First-principles data

We ran r2SCAN on TmCuPb (space group P63mc) and found that its unscreened plasma energy of free electrons is 2.19 eV, its least unscreened plasma energy over polarisations is 1.48 eV, its lowest plasmon is 13.49 eV, its sunlight absorbed by an opaque piece is 49 %, its daylight through a 10 nm film is 15 % and its width of hyperbolic range is 0.00 eV. When PtInSn (space group F-43m) is calculated with r2SCAN, the unscreened plasma energy of free electrons is 6.79 eV, the lowest plasmon is 13.53 eV, the plasmonic quality −ε1/ε2 at 633 nm is 0.09, the sunlight absorbed by an opaque piece is 35 %, the daylight through a 10 nm film is 27 % and the mean interband ε2 from 800 to 2500 nm is 20. We ran r2SCAN on YCuGa6 (space group P4/mmm) and found that its unscreened plasma energy of free electrons is 4.67 eV, its least unscreened plasma energy over polarisations is 3.49 eV, its lowest plasmon is 14.15 eV, its plasmonic quality −ε1/ε2 at 633 nm is 0.10, its sunlight absorbed by an opaque piece is 32 % and its daylight through a 10 nm film is 15 %. We ran r2SCAN on InMgN2Zr4 (space group P-6m2) and found that its unscreened plasma energy of free electrons is 2.82 eV, its least unscreened plasma energy over polarisations is 2.40 eV, its lowest plasmon is 14.27 eV, its sunlight absorbed by an opaque piece is 45 %, its daylight through a 10 nm film is 24 % and its width of hyperbolic range is 0.00 eV. We ran r2SCAN on Ca3Ga2Sn2 (space group Immm) and found that its unscreened plasma energy of free electrons is 2.71 eV, its least unscreened plasma energy over polarisations is 1.45 eV, its lowest plasmon is 1.02 eV, its width of clear window above plasmon is 0.00 eV, its sunlight absorbed by an opaque piece is 55 % and its daylight through a 10 nm film is 23 %. When GeTe3Y4 (space group Cmmm) is calculated with r²SCAN+rVV10, the unscreened plasma energy of free electrons is 3.52 eV, the least unscreened plasma energy over polarisations is 3.45 eV, the lowest plasmon is 16.04 eV, the sunlight absorbed by an opaque piece is 61 %, the daylight through a 10 nm film is 49 % and the width of hyperbolic range is 0.00 eV. We ran r2SCAN on CS2Ti6 (space group C2/m) and found that its unscreened plasma energy of free electrons is 2.79 eV, its least unscreened plasma energy over polarisations is 2.27 eV, its lowest plasmon is 20.87 eV, its sunlight absorbed by an opaque piece is 43 %, its daylight through a 10 nm film is 24 % and its width of hyperbolic range is 0.00 eV. When Ge2PrRh2 (space group I4/mmm) is calculated with r2SCAN, the unscreened plasma energy of free electrons is 4.10 eV, the least unscreened plasma energy over polarisations is 3.37 eV, the lowest plasmon is 14.38 eV, the plasmonic quality −ε1/ε2 at 633 nm is 0.01, the sunlight absorbed by an opaque piece is 45 % and the daylight through a 10 nm film is 33 %. We ran r2SCAN on AgBiPd5 (space group P4/mmm) and found that its unscreened plasma energy of free electrons is 5.35 eV, its least unscreened plasma energy over polarisations is 5.02 eV, its plasmonic quality −ε1/ε2 at 633 nm is 0.44, its sunlight absorbed by an opaque piece is 34 %, its daylight through a 10 nm film is 25 % and its width of hyperbolic range is 0.00 eV. When NiP2Sr2 (space group C2/m) is calculated with r2SCAN, the unscreened plasma energy of free electrons is 2.29 eV, the least unscreened plasma energy over polarisations is 0.74 eV, the lowest plasmon is 14.01 eV, the sunlight absorbed by an opaque piece is 62 %, the daylight through a 10 nm film is 45 % and the width of hyperbolic range is 0.27 eV. When C5NbTa2Ti2 (space group R3m) is calculated with r2SCAN, the unscreened plasma energy of free electrons is 5.59 eV, the least unscreened plasma energy over polarisations is 5.44 eV, the lowest plasmon is 23.19 eV, the sunlight absorbed by an opaque piece is 44 %, the daylight through a 10 nm film is 42 % and the width of hyperbolic range is 0.00 eV. We ran r2SCAN on AlNi9Ti2 (space group P4/mmm) and found that its unscreened plasma energy of free electrons is 2.47 eV, its least unscreened plasma energy over polarisations is 2.24 eV, its lowest plasmon is 13.40 eV, its plasmonic quality −ε1/ε2 at 633 nm is 0.19, its sunlight absorbed by an opaque piece is 36 % and its daylight through a 10 nm film is 12 %. When La6In5Sn (space group Immm) is calculated with r2SCAN, the unscreened plasma energy of free electrons is 2.84 eV, the least unscreened plasma energy over polarisations is 2.62 eV, the lowest plasmon is 11.68 eV, the plasmonic quality −ε1/ε2 at 633 nm is 0.31, the sunlight absorbed by an opaque piece is 38 % and the daylight through a 10 nm film is 23 %. We ran r2SCAN on Ge3Pd4Sn (space group Pm) and found that its unscreened plasma energy of free electrons is 4.99 eV, its least unscreened plasma energy over polarisations is 4.38 eV, its lowest plasmon is 16.83 eV, its plasmonic quality −ε1/ε2 at 633 nm is 0.00, its sunlight absorbed by an opaque piece is 40 % and its daylight through a 10 nm film is 20 %. When Al3NiSi2Ti3 (space group P-62m) is calculated with r2SCAN, the unscreened plasma energy of free electrons is 2.84 eV, the least unscreened plasma energy over polarisations is 2.46 eV, the lowest plasmon is 17.76 eV, the sunlight absorbed by an opaque piece is 46 %, the daylight through a 10 nm film is 25 % and the width of hyperbolic range is 0.00 eV. When Ca2NPdRh (space group P4/mmm) is calculated with r2SCAN, the unscreened plasma energy of free electrons is 4.40 eV, the least unscreened plasma energy over polarisations is 2.75 eV, the lowest plasmon is 8.89 eV, the plasmonic quality −ε1/ε2 at 633 nm is 0.67, the sunlight absorbed by an opaque piece is 38 % and the daylight through a 10 nm film is 40 %.